Rh4Sb3AsSe4 (space group R3); optB86b-vdW (remark: doubtful: it includes the strain energy of another functional's geometry); ΔH<sub>mix</sub> relative to RhSbSe (P213) and RhAsSe (P213): 16.56 meV atom⁻¹